DFT results

Compound & Space group & Theory & Calculated E$_{gap}$ [eV] \\
\hline
AgAlHg$_{2}$Te$_{4}$ & I$\bar{4}$2m & HSE06 & 0.97 \\
Hg$_{6}$TeTl$_{2}$ & C2/c & HSE06 & 0.00 \\